DFT results

alpha′-CoFe | EAM (force field) | E − E(CuPt-type) -30.49 meV per atom